formula, symmetry, system, functional, surface energy [J/m²]
Mn4Ta2O9, P-3c1, (10-12) surface, r2SCAN+U, 0.9